Computed values

- amorphous In-Ga-Zn-O (In:Ga:Zn = 1:2:1), 18 In atoms, quenched structure 7, no defects: DFT-r2SCAN (remark: not checked against measurements; a learned potential made the glass) mean initial-state In 1s BE shift of the 6 atoms with 5 O nearest neighbors (vs. the overall In mean) 0.10 eV, mean initial-state In 1s BE shift of the 11 atoms with 6 O nearest neighbors (vs. the overall In mean) -0.06 eV